Formula  System  Theory  Remark  ΔE<sub>conv</sub> [eV]
pristine bixbyite In<sub>2</sub>O<sub>3</sub>(111) surface  reaction In* + NbCl5(g) → [1 Nb in In's place, with 2 Cl adsorbed]* + InCl3(g) at a top In atom (originally bonded to 5 O), lateral cell area of 1.78 nm²  ωB97M-V//r2SCAN+rVV10  not checked against measurements  -4.43
bare wz-ZnO(10-10)  reaction Zn* + TiCl4(g) → [1 Ti in Zn's place, with 2 Cl adsorbed]* + ZnCl2(g) at a top Zn atom (originally bonded to 3 O), lateral cell area of 1.34 nm²  RPBE//r2SCAN+rVV10  not checked against measurements  -2.15
adsorbate-free m-HfO<sub>2</sub>(-111)  reaction Hf* + 2 AlCl3(g) → [2 Al in Hf's place, with 2 Cl adsorbed]* + HfCl4(g) at a top Hf atom (originally bonded to 6 O), lateral cell area of 1.31 nm²  ωB97M-V//r2SCAN+rVV10  not checked against measurements  -3.08
clean CuO(111)  reaction Cu* + WF6(g) → [1 W in Cu's place, with 4 F adsorbed]* + CuF2(g) at a top Cu atom (originally bonded to 3 O), lateral cell area of 1.39 nm²  HSE06-D3(BJ)//r2SCAN+rVV10  not checked against measurements; r2SCAN+rVV10 distorts this crystal's cell  -0.44
pristine β-Ga<sub>2</sub>O<sub>3</sub>(010)  reaction Ga* + SnCl4(g) → [1 Sn in Ga's place, with 1 Cl adsorbed]* + GaCl3(g) at a top Ga atom (originally bonded to 3 O), lateral cell area of 1.37 nm²  RPBE//r2SCAN+rVV10  not checked against measurements; the surface is metastable, as it has a lower form  -0.28
bare alpha-Al<sub>2</sub>O<sub>3</sub>(0001)  reaction Al* + WF6(g) → [1 W in Al's place, with 3 F adsorbed]* + AlF3(g) at a top Al atom (originally bonded to 3 O), lateral cell area of 1.37 nm²  r2SCAN+rVV10  not checked against measurements; the new atom lies far from the old one's site  -3.79
adsorbate-free m-ZrO<sub>2</sub>(-111)  reaction Zr* + HfCl4(g) → [1 Hf in Zr's place]* + ZrCl4(g) at a top Zr atom (originally bonded to 6 O), lateral cell area of 1.33 nm²  HSE06-D3(BJ)//r2SCAN+rVV10  not checked against measurements  0.06
clean MgO(100)  reaction Mg* + HfCl4(g) → [1 Hf in Mg's place, with 2 Cl adsorbed]* + MgCl2(g) at a top Mg atom (originally bonded to 5 O), lateral cell area of 1.41 nm²  RPBE//r2SCAN+rVV10  not checked against measurements  -0.30
unmodified anatase TiO<sub>2</sub>(101)  reaction Ti* + HfCl4(g) → [1 Hf in Ti's place]* + TiCl4(g) at a top Ti atom (originally bonded to 5 O), lateral cell area of 1.55 nm²  ωB97M-V//r2SCAN+rVV10  not checked against measurements  0.16
bare Cr2O3(01-12)  reaction Cr* + AlCl3(g) → [1 Al in Cr's place]* + CrCl3(g) at a top Cr atom (originally bonded to 5 O), 1.32 nm² cell  HSE06-D3(BJ)//r2SCAN+rVV10  not checked against measurements  0.14
clean CoO(100)  reaction Co* + NbF5(g) → [1 Nb in Co's place, with 3 F adsorbed]* + CoF2(g) at a top Co atom (originally bonded to 5 O), lateral cell area of 1.42 nm²  rev-vdW-DF2//r2SCAN+rVV10  not checked against measurements; its electronic state is in doubt  0.12
amorphous SiO<sub>2</sub> presenting 1.4 free OH per nm²  reaction Si* + TaCl5(g) → [1 Ta in Si's place, with 1 Cl adsorbed]* + SiCl4(g) at a top Si atom (originally bonded to 4 O), lateral cell area of 1.45 nm²  rev-vdW-DF2//r2SCAN+rVV10  not checked against measurements; one patch of a glass that a learned potential made; the site is in a strained three-membered ring; the surface is metastable, as it has a lower form  -0.18